{"compound": "0.25 ML O(hcp)/Ru(0001)-(2×2)", "system": "surface Ru atom (bonded to O and 9 Ru, and to 2 C and Cr of the adsorbate; 0.9 Å below the adsorbate-free surface's top heavy atom) beside reacted Cr(CO)6 (split into C5CrO5 (on Ru) and CO (on Ru)), coverage 0.99 × 10¹⁴ cm⁻²", "method": "PBEsol ΔSCF on r²SCAN+rVV10 geometries", "remark": "its lab check passed, but had no case like this; other products may be lower", "Ru 3d5/2 core-electron binding energy (CEBE) from E_F on a scale anchored to one measured line [eV]": 280.17, "Ru 3d5/2 relative binding energy (substrate line set to zero) [eV]": 0.18}